Simulation summary

1. Ga dangling bond (backed by two As and one O) with added Cl near the interface of Al2O3 on Ga-terminated GaAs(001), 0.7 Å into the GaAs from interface 1, the upper cation-terminated (001) face of GaAs against Al2O3: HSE06 hybrid DFT (remark: one site in one model; shallow levels aren't counted; a lower structure may be missing; the passivant also bonds to other atoms) charge state with the lowest formation energy at every Fermi level in the GaAs gap 0.00 e